First-principles data

r2SCAN run on Na4Tl3AgO8 (C2/m, No. 12) finished: electrons per atom (filled shells, Tl 6s) = 0.8, band centre from the valence band top (filled shells, Tl 6s) = -5.05 eV, electrons per atom (filled shells, Tl 6p) = 0.7, band centre from the valence band top (filled shells, Tl 6p) = -2.75 eV, electrons per atom (filled shells, Ag 4d) = 9.1, band centre from the valence band top (filled shells, Ag 4d) = -3.96 eV
r2SCAN run on YIrB (P-6m2, No. 187) finished: electrons per atom (filled shells, Y 4d) = 1.9, band centre from the Fermi level (filled shells, Y 4d) = -2.90 eV, electrons per atom (filled shells, Ir 5d) = 7.9, band centre from the Fermi level (filled shells, Ir 5d) = -3.66 eV, electrons per atom (filled shells, B 2p) = 2.5, band centre from the Fermi level (filled shells, B 2p) = -4.12 eV